Q: What does r2SCAN on HSE06 geometries give for Fe_{Ga} in beta-gallium sesquioxide [C2/m] (charge -1, spin 2, on the Ga site with 6 O at a mean 2.00 Å, about Cs symmetry, nucleus: Ga with 6 O at 1.89 to 2.11 Å, 3.04 Å from the atom with the most spin, mean of 2 alike) (remark: rough, as it's sensitive to the k-mesh; the isotropic part lacks core polarization; in a test radical the isotropic part was over 25% off the all-electron value)?
A: The isotropic hyperfine parameter a(⁶⁹Ga) is -25.6 MHz and the Ga-69 dipolar hyperfine constant A_dip (A∥ = A_iso + 2A_dip) is 0.59 MHz.

Task: estimate the DFT-HSE06 result for the Zn_{Ga}–Mg_{Ga} complex in wurtzite gallium mononitride [P63mc] (charge -1, spin 1/2, about C1 symmetry, nucleus: Ga with 4 N at 1.93 to 1.95 Å, 3.64 Å from the atom with the most spin) (remark: the isotropic part lacks core polarization).
Answer: isotropic hyperfine parameter a(⁶⁹Ga) -21.6 MHz and Ga-69 dipolar hyperfine constant A_dip (A∥ = A_iso + 2A_dip) 0.42 MHz